DFT results

| Formula | Space group | System | Functional | Result |
|---|---|---|---|---|
| triclinic Sc2Ca7O10 | P-1 | - | DFT (r2SCAN) | volume 13.6 Å³ per atom |
| cubic SnPdTe | P213 | (1 0 0)-oriented surface | DFT (r2SCAN) | work function 4.66 eV |
| CeNi2Zn3 | P6/mmm | (10-10) surface | RPBE | adsorption energy of N by RPBE -1.14 eV |
| KTlHg2S4 | I222 | - | hybrid DFT (HSE06) | computed band gap 2.32 eV |
| monoclinic LiGeO2F | P21/m | - | r2SCAN+rVV10 | density 4.95 g/cm³; energy above competing phases 49 meV/atom; cohesive energy 4.83 eV/atom |
| tetragonal ZrMgAs2 | I41/amd | (1 0 0)-oriented surface | DFT (r2SCAN) | work function 4.71 eV |
| orthorhombic PdTi3Sb7 | Pnma | - | DFT (r2SCAN) | formation energy -0.39 eV per atom |
| hexagonal Sn4Zr5 | P63/mcm | - | DFT (r2SCAN) | density 7.69 g/cm³; energy above competing phases -38 meV/atom; cohesive energy 5.26 eV/atom; states at Fermi level 0.48 per eV per atom |